Simulation summary

According to r2SCAN, Y6MoO12 (R-3, no. 148) has an implicit (volume expansion) part of the temperature derivative of the energy gap at 300 K of 0.04 meV/K, a ΔE_g from zero-point lattice expansion of 12 meV and a thermal expansion contribution to the band gap renormalization at 300 K (including zero-point expansion) of 20 meV.